Simulation summary

monoclinic NbGaSi$_2$ in P2$_1$, no. 4 by PBEsol → smallest interatomic separation 2.535 angstrom
CsAuI2Cl in I4/mmm by r2SCAN → effective mass of electrons 0.14 m_0
orthorhombic W$_5$Ti(010) surface in Cmmm, no. 65, 6.7 Å film by PET-MAD-S 1.6 (machine-learned potential) → surface energy 3.51 J/m²
C11b NbSi2 in I4/mmm, (001) surface, 8.2 Å film by LDA → surface energy 2.01 J/m²
orthorhombic HfGe$_2$ in Cmcm, no. 63, neutral B interstitial defect, 30-atom cell, Hf-rich by PBEsol → defect formation enthalpy ΔH$_f$ 2.44 eV
rhombohedral BiRh$_2$Zr$_2$Sb in R3m, no. 160 by PET-MAD-S 1.6 (machine-learned potential) → Voigt–Reuss–Hill shear modulus 53.28 GPa, VRH-averaged elastic modulus E 141.3 GPa, elastic stiffness c11 206.8 GPa, elastic stiffness c12 100.3 GPa, elastic stiffness c13 100.5 GPa, elastic stiffness c33 203.4 GPa
Y2CSe in R-3m by PBEsol (remark: doubtful) → density of states within about 0.2 eV of the Fermi energy 0.073 states/eV per atom
tetragonal ordered Sc$_{0.5}$In$_{0.5}$N(110) surface in P4/mmm, no. 123, 9.1 Å film by PBE (remark: doubtful: it includes the strain energy of another functional's geometry) → surface energy 0.79 J/m²